Computed values

When KAlHf₂O₆ (Amm2, #38) is calculated with MACE-MPA-0 (machine-learned potential) (remark: without LO-TO splitting), the highest zone-center phonon frequency is 786 cm⁻¹. We ran LDA on TiO2-II (Pbcn) (+2% biaxial strain in the (100) plane, other dimensions held) and found that its hole mass (harmonic mean over directions) is 1.047 m_e, its energy relative to the unstrained cell is 11.86 meV/atom and its mean in-plane stress, positive in tension is 9.759 GPa. Experimentally, unstrained TiO2 (anatase, I41/amd) has a hole mass of 0.8 m_e.